{"compound": "Sn7C", "space_group": "P-43m", "method": "HISS", "remark": "doubtful: it includes the strain energy of another functional's geometry", "energy of mixing from Sn and C in the Fd-3m structure [meV/atom]": 487.3}